Computed values

r²SCAN gives the gallium chromium sulfide GaCrS3 (space group Pnma) a vibrational free energy (50 K) of 45 meV/atom, a vibrational free energy (100 K) of 43 meV/atom, a vibrational free energy (200 K) of 31 meV/atom, a vibrational free energy (298 K) of 9 meV/atom, a vibrational free energy (600 K) of -98 meV/atom and a vibrational free energy (1000 K) of -299 meV/atom.

r²SCAN gives the Y-Pd-In compound YPdIn (space group P-62m) a vibrational free energy (50 K) of 20 meV/atom, a vibrational free energy (100 K) of 14 meV/atom, a vibrational free energy (200 K) of -12 meV/atom, a vibrational free energy (298 K) of -50 meV/atom, a vibrational free energy (600 K) of -210 meV/atom and a vibrational free energy (1000 K) of -482 meV/atom.

r2SCAN+U gives LiMnAsO4 (space group Pnma) a vibrational free energy (50 K) of 69 meV/atom, a vibrational free energy (100 K) of 67 meV/atom, a vibrational free energy (200 K) of 58 meV/atom, a vibrational free energy (298 K) of 41 meV/atom, a vibrational free energy (600 K) of -46 meV/atom and a vibrational free energy (1000 K) of -216 meV/atom.

r²SCAN predicts that the titanium aluminum antimonide Ti5AlSb2 (space group I4/mcm) has a vibrational free energy (50 K) of 38 meV/atom, a vibrational free energy (100 K) of 36 meV/atom, a vibrational free energy (200 K) of 21 meV/atom, a vibrational free energy (298 K) of -4 meV/atom, a vibrational free energy (600 K) of -122 meV/atom and a vibrational free energy (1000 K) of -337 meV/atom.

r²SCAN predicts that the barium calcium fluoride Ba3CaF8 (space group I4/mmm) has a vibrational free energy (50 K) of 36 meV/atom, a vibrational free energy (100 K) of 33 meV/atom, a vibrational free energy (200 K) of 17 meV/atom, a vibrational free energy (298 K) of -10 meV/atom, a vibrational free energy (600 K) of -133 meV/atom and a vibrational free energy (1000 K) of -355 meV/atom.

r2SCAN+U predicts that BiCrTeO6 (space group P-31c) has a vibrational free energy (50 K) of 69 meV/atom, a vibrational free energy (100 K) of 67 meV/atom, a vibrational free energy (200 K) of 58 meV/atom, a vibrational free energy (298 K) of 42 meV/atom, a vibrational free energy (600 K) of -43 meV/atom and a vibrational free energy (1000 K) of -211 meV/atom.

r²SCAN gives Rb3PO4 (space group Pnma) a vibrational free energy (50 K) of 61 meV/atom, a vibrational free energy (100 K) of 57 meV/atom, a vibrational free energy (200 K) of 38 meV/atom, a vibrational free energy (298 K) of 12 meV/atom, a vibrational free energy (600 K) of -107 meV/atom and a vibrational free energy (1000 K) of -318 meV/atom.

r²SCAN predicts that In3GaO6 (space group Ia-3) has a vibrational free energy (50 K) of 63 meV/atom, a vibrational free energy (100 K) of 61 meV/atom, a vibrational free energy (200 K) of 52 meV/atom, a vibrational free energy (298 K) of 36 meV/atom, a vibrational free energy (600 K) of -51 meV/atom and a vibrational free energy (1000 K) of -223 meV/atom.

r2SCAN+U gives Zn2MnTeO6 (space group C2/c) a vibrational free energy (50 K) of 66 meV/atom, a vibrational free energy (100 K) of 65 meV/atom, a vibrational free energy (200 K) of 55 meV/atom, a vibrational free energy (298 K) of 39 meV/atom, a vibrational free energy (600 K) of -49 meV/atom and a vibrational free energy (1000 K) of -220 meV/atom.

r²SCAN gives BaSi(BO3)2 (space group R-3) a vibrational free energy (50 K) of 105 meV/atom, a vibrational free energy (100 K) of 104 meV/atom, a vibrational free energy (200 K) of 97 meV/atom, a vibrational free energy (298 K) of 86 meV/atom, a vibrational free energy (600 K) of 20 meV/atom and a vibrational free energy (1000 K) of -115 meV/atom.

r2SCAN+U gives the bismuth nickel platinum oxide Bi2NiPtO6 (space group R3) a vibrational free energy (50 K) of 56 meV/atom, a vibrational free energy (100 K) of 54 meV/atom, a vibrational free energy (200 K) of 42 meV/atom, a vibrational free energy (298 K) of 21 meV/atom, a vibrational free energy (600 K) of -79 meV/atom and a vibrational free energy (1000 K) of -269 meV/atom.

r2SCAN+rVV10 gives 2H-MoSe2 a vibrational free energy (50 K) of 38 meV/atom, a vibrational free energy (100 K) of 35 meV/atom, a vibrational free energy (200 K) of 20 meV/atom, a vibrational free energy (298 K) of -5 meV/atom, a vibrational free energy (600 K) of -125 meV/atom and a vibrational free energy (1000 K) of -341 meV/atom.